PBEsol predicts that a (100) surface slab of Ti5Sn (thickness of about 8 Å, with substitution of the outermost Ti by Zr) has a mean nearest-neighbour distance of 2.854 angstrom, a separation of the outermost nuclei along the surface normal of 6.617 angstrom and a nearest-neighbour separation between a substitutional atom and the host film of 2.862 angstrom.
r2SCAN predicts that the W4Mn (100) surface in I4/m (film thickness 3.4 Å) has a mean nearest-neighbour distance of 2.470 angstrom, a film thickness measured between the outermost atomic centers of 2.131 angstrom and a shortest interatomic contact of 2.421 angstrom.
r2SCAN predicts that the Ba3MgAg2 (110) surface in P4/mmm (film thickness 8.6 Å) has a mean nearest-neighbour distance of 3.476 angstrom, a film thickness measured between the outermost atomic centers of 6.012 angstrom and a shortest interatomic contact of 3.314 angstrom.
PBEsol gives the RbAgGaF6 (100) surface in C2 (film thickness 11.5 Å) a mean nearest-neighbour distance of 2.002 angstrom, a film thickness measured between the outermost atomic centers of 10.90 angstrom and a shortest interatomic contact of 1.764 angstrom.
r2SCAN+rVV10 predicts that a free-standing 2D crystal of PbGeI4 in C2/m (4L) has a mean nearest-neighbour distance of 3.059 angstrom, a separation of the outermost nuclei along the surface normal of 24.61 angstrom and an average spacing between neighboring layers of 6.968 angstrom.
r2SCAN gives the RhPt8Pd2 (100) surface in C2/m (film thickness 6.8 Å) a mean nearest-neighbour distance of 2.676 angstrom, a film thickness measured between the outermost atomic centers of 5.959 angstrom and a shortest interatomic contact of 2.668 angstrom.
r2SCAN gives the Y6AsSb5 (010) surface in C2/m (film thickness 12.8 Å) a mean nearest-neighbour distance of 2.986 angstrom, a film thickness measured between the outermost atomic centers of 11.22 angstrom and a shortest interatomic contact of 2.820 angstrom.
r2SCAN predicts that the Mg2La8In (110) surface in C2/m (film thickness 10.4 Å) has a mean nearest-neighbour distance of 3.298 angstrom, a film thickness measured between the outermost atomic centers of 9.327 angstrom and a shortest interatomic contact of 3.078 angstrom.
r2SCAN predicts that the Y5N (11-20) surface in R-3m (film thickness 5.2 Å) has a mean nearest-neighbour distance of 2.813 angstrom, a film thickness measured between the outermost atomic centers of 3.608 angstrom and a shortest interatomic contact of 2.206 angstrom.
HSE06 predicts that the Sr4SbTe2Cl (100) surface in I4/mmm (film thickness 16.3 Å) has a mean nearest-neighbour distance of 3.218 angstrom, a film thickness measured between the outermost atomic centers of 13.52 angstrom and a shortest interatomic contact of 3.101 angstrom.
PBEsol gives the ZrFeNiSi2 (100) surface in I-4m2 (film thickness 3.7 Å) a mean nearest-neighbour distance of 2.244 angstrom, a film thickness measured between the outermost atomic centers of 3.263 angstrom and a shortest interatomic contact of 2.182 angstrom.
PBEsol gives the (010) surface of MnCu2Zn6 in C2/m (5.7 Å film) (remark: not the ground state) a mean nearest-neighbour distance of 2.561 angstrom, a film thickness measured between the outermost atomic centers of 3.841 angstrom and a shortest interatomic contact of 2.514 angstrom.
HSE06 gives the antifluorite magnesium methanide (111) surface (film thickness 12.5 Å) a mean nearest-neighbour distance of 2.343 angstrom, a film thickness measured between the outermost atomic centers of 10.95 angstrom and a shortest interatomic contact of 2.339 angstrom.
r2SCAN predicts that the Mg5LaY2 (100) surface in I4/mmm (film thickness 10.6 Å) has a mean nearest-neighbour distance of 3.197 angstrom, a film thickness measured between the outermost atomic centers of 8.238 angstrom and a shortest interatomic contact of 3.116 angstrom.
r2SCAN gives the CdSn3Se4 (10-10) surface in R-3m (film thickness 4.8 Å) a mean nearest-neighbour distance of 2.679 angstrom, a film thickness measured between the outermost atomic centers of 6.186 angstrom and a shortest interatomic contact of 2.562 angstrom.
r2SCAN gives the (10-10) surface of LaY2In6 in P6/mmm (14.7 Å film) a mean nearest-neighbour distance of 3.055 angstrom, a film thickness measured between the outermost atomic centers of 12.91 angstrom and a shortest interatomic contact of 2.831 angstrom.
r2SCAN predicts that the (10-10) surface of Ta2NiAl3 in P63/mmc (13.2 Å film) has a mean nearest-neighbour distance of 2.574 angstrom, a film thickness measured between the outermost atomic centers of 12.04 angstrom and a shortest interatomic contact of 2.433 angstrom.
r2SCAN gives the Heusler TiPd2Al (110) surface in Fm-3m (film thickness 6.6 Å) a mean nearest-neighbour distance of 2.612 angstrom, a film thickness measured between the outermost atomic centers of 4.433 angstrom and a shortest interatomic contact of 2.566 angstrom.
r2SCAN gives the (10-10) surface of Pt2ZnGe2 in P-3m1 (11.2 Å film) a mean nearest-neighbour distance of 2.487 angstrom, a film thickness measured between the outermost atomic centers of 9.943 angstrom and a shortest interatomic contact of 2.392 angstrom.
r2SCAN gives the Ni3Cu7 (100) surface in C2/m (film thickness 12.4 Å) a mean nearest-neighbour distance of 2.441 angstrom, a film thickness measured between the outermost atomic centers of 11.07 angstrom and a shortest interatomic contact of 2.388 angstrom.
r2SCAN gives the RhZn8 (110) surface in I4/mmm (film thickness 11.5 Å) a mean nearest-neighbour distance of 2.611 angstrom, a film thickness measured between the outermost atomic centers of 9.687 angstrom and a shortest interatomic contact of 2.542 angstrom.
r2SCAN predicts that the (11-20) surface of HfTa3C2As2 in P3m1 (6.6 Å film) has a mean nearest-neighbour distance of 2.259 angstrom, a film thickness measured between the outermost atomic centers of 5.781 angstrom and a shortest interatomic contact of 2.102 angstrom.
r2SCAN predicts that the Hf2ZnN (11-20) surface in R-3m (film thickness 9.6 Å) has a mean nearest-neighbour distance of 2.320 angstrom, a film thickness measured between the outermost atomic centers of 7.963 angstrom and a shortest interatomic contact of 2.070 angstrom.
r2SCAN predicts that the V8Mo (101) surface in I4/mmm (film thickness 8.5 Å) has a mean nearest-neighbour distance of 2.462 angstrom, a film thickness measured between the outermost atomic centers of 7.158 angstrom and a shortest interatomic contact of 2.381 angstrom.